First-principles data

| crystal | space group | system | functional | result |
|---|---|---|---|---|
| orthorhombic AlCoIrTi | Pmmm | (010) plane strained biaxially by -1% | GGA-PBE | a-axis lattice constant 3.266 Å; length of lattice vector b 4.073 Å; c-axis lattice parameter 4.036 Å; crystallographic density D_x 10.08 g/cm^3; mean nearest-neighbour (NN) spacing 2.596 Å; shortest bond length from Al to its first coordination sphere 2.596 Å |
| Cd2SbCl | R3m | - | PBE+D3(BJ) | formation energy from the elements -0.30 eV atom⁻¹ |